DFT results

Nb₅SiAs₂ (I4/mcm, no. 140) / PET-MAD-S 1.6 (machine-learned potential) / C44: 59.27 GPa / Poisson's ratio (Voigt–Reuss–Hill average): 0.285 / longitudinal sound speed in the polycrystalline material: 5.839 km/s / polycrystalline transverse sound velocity: 3.202 km/s / ΘD (elastic): 419.4 K
LaRuGe (100) surface (P4/nmm, no. 129), 12.9 Å thin film / r2SCAN+SOC / electronic density of states near the Fermi level (within about 0.2 eV): 0.678 states/eV per atom
Nb₈Sn (110) surface (I4/mmm, no. 139), 13.9 Å thin film / HSE06 hybrid DFT / electronic density of states near the Fermi level (within about 0.2 eV): 0.943 states/eV per atom
B2 PdAl (Pm3̄m, no. 221), Cd substituting for Al (Cd_Al), 1/16 substitution / r2SCAN+rVV10 / electronic density of states near the Fermi level (within about 0.4 eV): 0.316 states/eV per atom
Fe₃Pt (0001) surface (P6₃/mmc, no. 194), 6.4 Å thin film / DFT (PBEsol) / electronic density of states near the Fermi level (within about 0.2 eV): 1.192 states/eV per atom / spin polarization near EF: -59.90 % / max. atomic spin moment ms: 2.838 μ_B
Zr2Ta3C5 (I4/mmm), neutral C vacancy (next to 6 Ta), 50-atom cell / r2SCAN meta-GGA / electronic density of states near the Fermi level (within about 0.4 eV): 0.258 states/eV per atom
SrCaCu₂As₂ (112̄0) surface (P3̄m1, no. 164), 8.3 Å thin film / AM05 / calculated Eg^dir: 0.663 eV
Nb₂O₂F₃ (C2/c, no. 15), Cl substituting for O (Cl_O), 1/8 substitution / HSE06 hybrid DFT (remark: doubtful: a missing or small moment may come from starting with too little spin, or none) / electronic density of states near the Fermi level (within about 0.4 eV): 0.125 states/eV per atom
Ga₃BAs₄ (P1, no. 1), Hg substituting for B (Hg_B), 1/4 substitution / DFT-LDA (remark: doubtful: it includes the strain energy of another functional's geometry) / ΔE_sub: -0.37 eV
C40 NbGe₂ / OFR2 (remark: doubtful: it includes the strain energy of another functional's geometry) / ΔHf: -0.34 eV atom⁻¹; vs experiment: formation enthalpy = -87.1 kJ/mol, or -0.301 eV/atom (hexagonal, 298 K, derived from disproportionation temperature and thermodynamic data)
Mg5AgZn2 (I4/mcm), Cd substituting for Zn, 12.5% Cd / WC / electronic density of states near the Fermi level (within about 0.4 eV): 0.323 states/eV per atom
Ga₃NP₂ (I4̄m2, no. 119), neutral interstitial Ga (Gaᵢ), 30-site supercell / DFT (PBEsol) (remark: doubtful: the moment doesn't fit the electron count, so bands are partly filled on this k-mesh) / M_tot per cell: 0.775 μ_B / max. atomic spin moment ms: 0.096 μ_B